DFT results

## CuAl₃P₂Se₂ in P4̄m2, S_P, 1/8 substitution
r²SCAN results
ΔE_sub: 0.6 eV

## Co2Cu5 in R-3m, (11-20) surface, 5.0 Å film
PBEsol results
workfunction: 4.5 eV

## Mn₆Fe₆Pt₂CoNi in I4mm
PBEsol results
remark: doubtful
net spin moment: 0.7 μB per atom

## yttrium ruthenium gallium boride (YRu₂Ga₂B) in P4/mmm, neutral B_Ga, 24-atom simulation cell
r²SCAN results
average outward displacement of the defect's nearest neighbors: -0.127 angstrom
maximum change in position of a host atom: 0.152 angstrom

## Ta-Al compound Ta₃Al in Cmcm
optB88-vdW results
density of states within about 0.2 eV of the Fermi energy: 0.509 states/eV per atom

## Mg-Cu-In compound MgCu₄In in F4̄3m, Al_In, 1/4 substitution
PBEsol results
density of states within about 0.4 eV of the Fermi energy: 0.396 states/eV per atom

## RhCu7 in Fm-3m, neutral Rh-on-Cu antisite (next to 12 Cu), 32-atom cell
r²SCAN results
average outward displacement of the defect's nearest neighbors: 0.028 angstrom
maximum change in position of a host atom: 0.028 angstrom

## InAl4P5 in I-4, (100) surface, 13.1 Å film
PBEsol results
remark: doubtful: the cell isn't fully relaxed
calculated band gap E_g: 0.7 eV

## actinium lanthanum sulfide (AcLaS₄), (010)-oriented film, thickness ≈ 8 Å, indices referred to the ordered cell, Sc substituted for the outermost Ac
SOGGA results
calculated E_g^dir: 1.122 eV

## NbW₃Se₄Te₄ in Pm, neutral Nb_Te (site 2 of 4), 24-atom simulation cell, with respect to the elemental phases
OFR2 results
remark: doubtful: it includes the strain energy of another functional's geometry
formation energy: 2.7 eV

## Mg-La-Al compound MgLa₂Al in P4/mmm, neutral La_Al, 32-atom simulation cell, with respect to the elemental phases
LDA results
remark: doubtful: it includes the strain energy of another functional's geometry
formation energy: 0.7 eV

## rubidium chromium sulfide (RbCr₅S₈) in C2/m
r²SCAN results
max. atomic spin moment m_s: 3.033 μ_B

## cesium vanadium chloride (CsVCl₆) in F4̄3m, (110) surface plane, 17.7 Å thick
HSE06 results
average nearest-neighbor distance: 2.411 angstrom
extent of the slab's atomic coordinates along the surface normal: 17.93 angstrom
minimum interatomic distance: 2.203 angstrom

## Cd₃HgSeTe₃ in P3m1, Sb_Te (next to 4 Cd), 1/12 substitution
HSE06 results
remark: doubtful: it includes the strain energy of another functional's geometry
ΔE_sub: 1.9 eV

## Zr₃GeO₈ in I4̄2m, P_Ge, 1/4 substitution
r²SCAN results
ΔE_sub: 0.6 eV

## Fe-Co-Rh compound Fe₅CoRh₂ in I4/mmm
LDA results
mean atomic volume: 12 Å^3/atom

## Ba-Ir compound BaIr in P6₃/mmc, neutral v_Ir (site 2 of 2), 32-atom simulation cell
MS0 results
density of states within about 0.4 eV of the Fermi energy: 1.101 states/eV per atom

## PdSeO₃, two-dimensional structure
AM05 results
EA: 4.4 eV

## Cs₂CaICl₃ in Immm
PBEsol results
remark: doubtful
hole effective mass m_h* harmonically averaged over directions: 1.703 mₑ

## Ca-Ni-Zn compound Ca₂NiZn₇ in P4̄m2
PBEsol results
remark: doubtful
density of states within about 0.4 eV of the Fermi energy: 0.453 states/eV per atom

## Ga₂AlBAs₄ in P4̄2m, neutral v_As, 64-atom simulation cell, with respect to the elemental phases
r²SCAN+SOC results
remark: doubtful: it includes the strain energy of another functional's geometry
formation energy: 3.0 eV

## Fe-Co-Ni compound FeCo₃Ni₂ in P3m1
SevenNet-0 (machine-learned potential) results
mean atomic volume: 10 Å^3/atom

## LiCaCoH6 in F-43m
vdW-DF-C09 results
E_form: -0.6 eV/atom

## MgCdSSe in Pmn21, (100) surface, 4.2 Å film
PBEsol results
EA: 3.5 eV

## Hf-Zr-Pd compound HfZr₂Pd in P4/mmm, neutral v_Hf, 32-atom simulation cell
HISS results
density of states within about 0.4 eV of the Fermi energy: 0.770 states/eV per atom

## potassium palladium telluride (K₂PdTe₂) in Immm
r²SCAN results
mean atomic volume: 33 Å^3/atom

## Ga₂BN₃(100) slab in Imm2, 5.9 Å thick
HSE06 results
EA: 3.0 eV

## sodium beryllium antimonide (NaBeSb) in P6₃/mmc, Si_Sb, 1/8 substitution
HSEsol results
remark: doubtful
net magnetic moment of the simulation cell (spin only): 0.000 μ_B
max. atomic spin moment m_s: 0.000 μ_B

## Sb₂STe₂ in Cm, neutral v_Sb (site 4 of 4), 30-atom simulation cell
optB88-vdW results
calculated largest energy gap near the Fermi level: 0.293 eV
calculated energy gap between occupied and unoccupied states: 0.000 eV

## SbSe₂ in C2/m
HSE06+D3 results
unit cell dimension a: 11.32 angstrom
cell length b: 4.023 angstrom
length of lattice vector c: 8.024 angstrom
mass density: 5.441 g cm⁻³
average nearest-neighbor distance: 2.499 angstrom
conventional unit-cell parameter β: 110.8 deg

## MgHfSb in P4/nmm
r²SCAN-L results
E_form: -0.5 eV/atom

## Mg-Zr-Ir compound Mg₂ZrIr₃ in Cmmm
r²SCAN results
unit cell dimension a: 4.485 angstrom
cell length b: 13.43 angstrom
length of lattice vector c: 6.272 angstrom
mass density: 12.59 g cm⁻³
average nearest-neighbor distance: 2.709 angstrom
minimum interatomic distance: 2.703 angstrom